crystal & symmetry & expt. & method & result \\
\hline
TlI-type TlBr & - & TlBr (cubic, Pm-3m): hole mass 0.7 m_e (polaron) & r2SCAN+rVV10 & m*_h,∥c 0.34 m_e; hole eff. mass (a direction) 0.56 m_e; hole mass along the b-axis 0.81 m_e \\
CrAlS3 & Cmc21 & - & r2SCAN+rVV10 & hole eff. mass (a direction) 3.3 m_e; hole mass along the b-axis 3.5 m_e; m*_h,∥c 3.8 m_e \\